Computed values

Crystal	Theory	Remark	Result	experimental value
Fm-3m Al(111) on R-3m RbYS2(10-14)	r²SCAN+rVV10 with HSE06 band edges	this method failed a lab check: a barrier's change between two metals on one substrate	electron barrier 0.836 eV; hole barrier 2.39 eV	-
CuAu3 (111)/BiGaO3 (010) stack	r²SCAN+rVV10 with HSE06 band edges	this method failed a lab check: a barrier's change between two metals on one substrate	electron barrier 1.63 eV; hole barrier 1.31 eV	-
Pd (100)/LiOH (001) stack	r²SCAN+rVV10 with HSE06 band edges	this method failed a lab check: a barrier's change between two metals on one substrate	electron barrier 2.87 eV; hole barrier 3.32 eV	-
monolayer ZrS2 on Ta(110)	r²SCAN+rVV10 with HSE06 band edges	the sheet didn't stay whole; this method failed a lab check: a barrier's change between two contacts, against spectra	electron barrier 0.629 eV; hole barrier 1.36 eV	-
Cr (110) in contact with YVO4 (100)	r²SCAN+rVV10 with HSE06 band edges	-	electron barrier 0.438 eV	-
AuSn (10-11)/tetragonal HfO2 (101) stack	r²SCAN+rVV10 with HSE06 band edges	this method failed a lab check: a barrier's change between two metals on one substrate	electron barrier 2.32 eV; hole barrier 3.99 eV	-
Yb on Si(001)	r²SCAN with HSE06 band edges	-	electron barrier 0.0839 eV; hole barrier 1.04 eV	Yb on Si: Schottky barrier for holes 0.77 eV (p-type Si, not corrected for image force, I-V)
P63/mmc MnSb(10-10) on P63/mmc SrIn2P2(10-10)	r²SCAN+rVV10 with HSE06 band edges	this method failed a lab check: a barrier's change between two metals on one substrate	electron barrier 1.29 eV; hole barrier -0.292 eV	-
Nb3Se4 (10-10)/AlAs (110) stack	r²SCAN+rVV10 with HSE06 band edges	this method failed a lab check: a barrier's change between two metals on one substrate	electron barrier 1.10 eV; hole barrier 0.884 eV	-
Na (110)/Gd2Sn2O7 (110) stack	r²SCAN+rVV10 with HSE06 band edges	this method failed a lab check: a barrier's change between two metals on one substrate; 4f levels left out	electron barrier 1.26 eV; hole barrier 3.29 eV	-
Pm-3m AuZn(110) on P-4m2 InGaSb2(100) [zincblende (110)]	r²SCAN+rVV10 with HSE06 band edges	this method failed a lab check: a barrier's change between two metals on one substrate	electron barrier -0.0493 eV; hole barrier 0.162 eV	-
P4/nmm HfSiS(001) on Fm-3m HfO2(110)	r²SCAN+rVV10 with HSE06 band edges	this method failed a lab check: a barrier's change between two metals on one substrate	electron barrier 3.39 eV; hole barrier 2.04 eV	-
Pd (111) in contact with CaTiO3 (001)	r²SCAN+rVV10 with HSE06 band edges	-	electron barrier 0.842 eV	-
Ag (111) in contact with Li-ended LiAlO2 (101)	r²SCAN+rVV10 with HSE06 band edges	-	electron barrier 3.21 eV	-
Ti (0001)/KGa3 (110) stack	r²SCAN+rVV10 with HSE06 band edges	this method failed a lab check: a barrier's change between two metals on one substrate	electron barrier 0.550 eV; hole barrier -0.0313 eV	-
NiSb (10-11)/AgLaOS (102) stack	r²SCAN+rVV10 with HSE06 band edges	this method failed a lab check: a barrier's change between two metals on one substrate	electron barrier 0.550 eV; hole barrier 1.84 eV	-
Tb/In2AsP (110)	r²SCAN with HSE06 band edges	this method failed a lab check: a barrier's change between two contacts on one III–V crystal; this method failed a lab check: a barrier's change between two nitrides or other such compounds on Si or Ge; 4f levels left out	electron barrier -0.143 eV; hole barrier 0.893 eV	-
Au (111)/AgScSe2 (10-10) stack	r²SCAN+rVV10 with HSE06 band edges	this method failed a lab check: a barrier's change between two metals on one substrate	electron barrier 0.873 eV; hole barrier 0.478 eV	-
YbSi2 (10-11)/Bi2S3 (100) stack	r²SCAN+rVV10 with HSE06 band edges	this method failed a lab check: a barrier's change between two metals on one substrate	electron barrier -0.318 eV; hole barrier 1.94 eV	-
Pt (111)/BeO (11-20) stack	r²SCAN+rVV10 with HSE06 band edges	this method failed a lab check: a barrier's change between two metals on one substrate	electron barrier 5.67 eV; hole barrier 3.92 eV	-
SrAg5 (0001)/ZnGa2O4 (111) stack	r²SCAN+rVV10 with HSE06 band edges	this method failed a lab check: a barrier's change between two metals on one substrate	electron barrier 0.670 eV; hole barrier 3.75 eV	-
CoSi2 (111)/TlAgTe (001) stack	r²SCAN+rVV10 with HSE06 band edges	this method failed a lab check: a barrier's change between two metals on one substrate	electron barrier 0.429 eV; hole barrier 0.450 eV	-
FeCo (110)/Ca3SnO (110) stack	r²SCAN+rVV10 with HSE06 band edges	this method failed a lab check: a barrier's change between two metals on one substrate	electron barrier 0.711 eV; hole barrier -0.470 eV	-
Pm-3m YPd3(110) on R-3m Ba3Nb2O8(01-12), fit 2	r²SCAN+rVV10 with HSE06 band edges	this method failed a lab check: a barrier's change between two metals on one substrate	electron barrier 1.53 eV; hole barrier 4.66 eV	-
NiB (010)/K3Sb (10-11) stack	r²SCAN+rVV10 with HSE06 band edges	this method failed a lab check: a barrier's change between two metals on one substrate	electron barrier -0.0614 eV; hole barrier 0.930 eV	-
amorphous Lu0.9La0.1O1.5/GaN	r²SCAN with hybrid band edges	a learned potential made the glass; this method failed a lab check: barrier for electrons	electron barrier 1.29 eV	-
Pd(001) on LaAlO3(10−10) (rhombohedral perovskite structure)	r²SCAN+rVV10 with HSE06 band edges	-	electron barrier 2.55 eV	-
Cu/InGaP2 (001)	r²SCAN with HSE06 band edges	this method failed a lab check: a barrier's change between two contacts on one III–V crystal; this method failed a lab check: a barrier's change between two nitrides or other such compounds on Si or Ge	electron barrier 0.883 eV; hole barrier 0.851 eV	-
RuAl/Si (111)	r²SCAN with HSE06 band edges	this method failed a lab check: a barrier's change between two nitrides or other such compounds on Si or Ge	electron barrier 0.671 eV; hole barrier 0.448 eV	-
HfSi/Ge (110)	r²SCAN with HSE06 band edges	-	electron barrier 0.578 eV; hole barrier 0.0742 eV	-
P42/mnm MoO2(001) on Pm-3m Na3OCl(100)	r²SCAN+rVV10 with HSE06 band edges	this method failed a lab check: a barrier's change between two metals on one substrate	electron barrier 0.302 eV; hole barrier 3.36 eV	-
Y3Ge4 (001)/Sr2Sn (001) stack	r²SCAN+rVV10 with HSE06 band edges	this method failed a lab check: a barrier's change between two metals on one substrate	electron barrier 0.547 eV; hole barrier -0.0192 eV	-